DFT results

Calculations on an O atom (bonded to 1 In, 1 Ga and 1 Zn; 2.79 Å from the defect) at an O vacancy holding one H (charge +1; as H on metal; the missing O was bonded to 3 In and 1 Ga; nearest metals Ga at 1.9 Å, In at 2.2 Å, In at 2.4 Å, In at 2.6 Å and Zn at 3.3 Å) in amorphous InGaZnO4 of low density (5.53 g/cm³) with r²SCAN (remark: such values missed their lab check; a learned potential made the glass; includes a lasting rearrangement of the glass; the sign means little, as η is near 1) yield a quadrupole coupling C_Q of ¹⁷O of -4.89 MHz and a field-gradient asymmetry η of 0.99.